Crystal; Space group; System; Functional; Remark; Result
Hf2S; P63/mmc; V substituting for Hf, 1 in 16; DFT-HSE06; -; energy of substitution 0.61 eV
CaLaSi2; -; (001) film, about 13 Å thick (on the ordered crystal's own axes), with Ga for the outermost Si; DFT-HSE06; -; density of states within about 0.2 eV of the Fermi energy 0.514 states/eV per atom
Mg2ZrTiO6; R3; -; DD-r²SCANH; -; theoretical energy gap 6.14 eV
MgBeZn2Te4; P3m1; (11-20) surface, 4.2 Å film; DFT-PBEsol; -; surface energy per unit area 0.26 J/m^2
Na2ThAg2Se4; C2/m, no. 12; -; SevenNet-0 (machine-learned potential); -; lowest optical phonon frequency at Γ (imaginary shown as negative) 40.24 cm^-1
Pd3Tl2Se2; R-3m, no. 166; -; PET-OMAD-S (machine-learned potential); -; "C44 22.18 GPa; ν_VRH 0.355; isotropic aggregate VP 2.920 km/s; S-wave velocity of the polycrystalline material 1.385 km/s; Debye temperature (elastic) 170.3 K"
Mg2Al2S2Se3; -; sheet; TPSS; -; E_vac − E_CBM 3.03 eV
Ca2Ni3O8; C2/m, no. 12; (110) surface, 10.0 Å film; BEEF-vdW; doubtful: it includes the strain energy of another functional's geometry; surface energy per unit area 1.03 J/m^2
SrMg5Te2Se4; C2, no. 5; -; DFT-HSE06; -; formation energy from the elements -1.34 eV per atom
CaZn2Al2; -; (100) film, about 8 Å thick, with Ge for the outermost Al; DFT-PBEsol; doubtful; density of states within about 0.2 eV of the Fermi energy 0.335 states/eV per atom
MgScSe2; R3m, no. 160; S replacing Se (S_Se) (site 1 of 2), 1 in 14; DFT-HSE06; -; energy of substitution -0.35 eV
HfRhAs; Pnma, no. 62; -; DFT-r2SCAN; -; "lattice parameter a 6.576 angstrom; lattice parameter b 3.900 angstrom; lattice constant c 7.566 angstrom"